Calculated properties

r2SCAN+U run on F3LiV (P6_322) finished: cell volume per atom = 10.4 Å3/atom
r2SCAN+U run on Fe3O12Sr4Zr (R-3) finished: cell volume per atom = 12.1 Å3/atom
PBEsol+DMFT at 600 K, paramagnetic run on MgCoH3 (R-3c), double counting: following, kelvin: 600 finished: paramagnetic DMFT band gap = 0.0 eV, ratio of the DMFT effective mass to the band mass = 1.4, DMFT electronic specific heat coefficient per formula unit = 3.2 mJ/(mol K²), largest long-lived local moment along one axis in paramagnetic DMFT = 0.2 μ_B, largest unscreened (instantaneous) local moment along one axis within DMFT = 1.22 μ_B
PBE run on CrGa2O6V (R3) finished: heat of formation = -1.90 eV per atom